- scission of a ring bond in cyclo[C(C)CCC(C)CHCH]*, yielding CCCHCHC(C)CC*, on Ru(10-15): rev-vdW-DF2 length of the breaking C-C bond at the TS 1.91 angstrom, rigid-slab imaginary frequency at the first-order saddle point, given as a positive number 340 cm-1, net Bader charge of the adsorbate at the transition state -1.76 e, ΔE_ZPE‡ for the forward reaction -0.04 eV